r2SCAN gives Hf2Pb2CGe3 (space group Pmm2, #25) an electronic density of states near the Fermi level (within about 0.2 eV) of 0.537 states/eV per atom.
LDA predicts that ZrCu2Ga2 (space group I4/mmm, #139) has a ΔE_f of -0.4 eV atom⁻¹.
r²SCAN+rVV10 gives GeBi2Se4 (space group R-3m, #166) (P = 0.5 GPa) (remark: without LO-TO splitting) a maximum zone-center phonon frequency (no LO-TO splitting) of 189 cm⁻¹.
HSE06 predicts that W2Co3Al (space group Cmmm) (-2.4% biaxial strain in the (001) plane) has a lowest optical phonon frequency at Γ (imaginary shown as negative) of 26.11 cm⁻¹.
OFR2 gives PdCu4Sb (space group F-43m, #216) (P = 12 GPa) an atomic volume of 13 Å³/atom.
r²SCANh predicts that WMo3Se8 (space group P-6m2) (+1.5% uniaxial strain along [11-20], other dimensions held) has a calculated bandgap of 1.4 eV.
v2-sregTM predicts that RbKCsTiOF5 (space group Imm2, #44) (remark: doubtful) has an electron effective mass m* of 6.05 m_e.
HSE06 predicts that Li5TaO5 (space group C2/m) has a calculated density of 4.620 g/cm³, an average nearest-neighbor distance of 1.953 angstrom, a cell parameter a of 9.728 angstrom, a b-axis lattice constant of 3.984 angstrom, a length of lattice vector c of 5.789 angstrom and a β angle of the conventional unit cell of 108.7 deg.